Computed values

According to DFT-PBEsol, Bi₂Cd₂MgCaBa₂As₂ (Cm, monoclinic) has a mean atomic volume of 29.6 Å3/atom.

According to DFT-PBEsol, Y6UO12 (R-3) has an E_f of -3.61 eV/atom.

At the MACE-MPA-0 (machine-learned potential) level, NiTa₂As (P2₁/m, monoclinic) shows a Voigt–Reuss–Hill shear modulus of 84.72 GPa, an E_VRH of 226.3 GPa, a ν (Hill average) of 0.335, a polycrystalline P-wave velocity of 5.029 km/s, a polycrystalline transverse sound velocity of 2.503 km/s and a Debye temperature (elastic) of 337.5 K.

At the PBEsol+U+SOC level, wolframite-type nickel molybdate (-0.8% uniaxial strain along [010]) shows a magnetization M of 0.33 μB/atom.

According to rVV10, C₁₆H₁₀HgN₄O₂ (P1̄, triclinic) has a CBM effective mass of 1.04 mₑ.

According to DFT (LDA), URhSi5 (P4/mmm) has an E_f of -0.32 eV/atom.

According to DFT (r2SCAN), LaAsO3 (R3m) has a CBM effective mass of 1.03 mₑ.

According to hybrid DFT (HSE06), YbTlSe₂ (P6₃/mmc, hexagonal) (on the lattice of CsYbSe2) (remark: 4f levels left out) has a calculated lowest direct bandgap of 2.830 eV and a direction-averaged hole mass m_h (harmonic mean) of 0.333 mₑ.

According to DFT-PBEsol, sodium monouranate (I4/mmm, tetragonal) has a direction-averaged hole mass m_h (harmonic mean) of 3.865 mₑ.

At the hybrid DFT (HSE06) level, Sn₂As₂Te₅ (P3̄m1, trigonal) (-0.5% biaxial strain in the (0001) plane) (remark: doubtful) shows a calculated lowest direct bandgap of 0.289 eV.

According to DFT-PBEsol, Be₃MgSe₄ (P4̄3m, cubic) (-1.5% biaxial strain in the (001) plane) has a mean atomic volume of 18.8 Å3/atom.

At the PET-OMat-S+D3(BJ) (machine-learned potential) level, AlGa₃As₃Sb (R3m, rhombohedral) shows a min. optical phonon freq. at Γ (imag. as negative) of 39.91 cm^-1.

According to PBEsol+DMFT, Co₇Mo₂Nb₄ (R3m, rhombohedral) (+1.2% biaxial strain in the (0001) plane) has a largest long-lived d-shell local moment in the paramagnetic state of 0.559 Bohr magnetons, a largest instantaneous d-shell moment m_inst of 1.802 Bohr magnetons and a quasiparticle mass enhancement of 1.406.

At the hybrid DFT (HSE06) level, CuAg₃Se₂ (R32, rhombohedral) (remark: doubtful: it includes the strain energy of another functional's geometry) shows an E_f of -0.18 eV/atom.

At the hybrid DFT (HSE06) level, Ir₇Ni (I4/mmm, tetragonal) (on the lattice of NiCu7) shows a calculated electronic band gap of 0.00 eV.

According to SCAN+rVV10, HgCdCu₄Br₈ (Amm2, orthorhombic) has a CBM effective mass of 0.25 mₑ.